Calculations on the band of the rock of SiH2 bonded to Cl and Ge (one mode per cell) at the reacting site before the step SiH2Cl* → SiH* + HCl(g) (at two bonded surface atoms (Ge-SiH2Cl and Ge-H)) on Si(110) surface with all other sites capped by H (computational cell 1.3 nm² in area) with GGA-PBEsol (remark: not checked against measurements) yield an infrared intensity per cell for polarization perpendicular to the surface of 0.3 km/mol.
With GGA-PBEsol, we obtain for the band of the antisymmetric C-H stretch of CH3 bonded to C (the lower in wavenumber of 2 such; 2 modes per cell) at the reacting site after the step O-H* + Hf(MeCp)2Me(OMe) → O-Hf(MeCp)2(OMe)* + CH4 on α-cristobalite SiO2(101) surface with 4.9 single silanol groups per nm² (computational cell 1.6 nm² in area) (remark: not checked against measurements; the product may have lower forms) an infrared intensity per cell for polarization perpendicular to the surface of 2.9 km/mol.